[PET-OMAD-S (machine-learned potential)] trigonal Zn₄CdMgSe₆ (P3m1): elastic constant C44 = 17.18 GPa, Hill-averaged Poisson ratio = 0.333, longitudinal sound velocity vl (polycrystalline) = 4.082 km s⁻¹, polycrystalline transverse sound velocity = 2.043 km s⁻¹, ΘD (elastic) = 236.8 K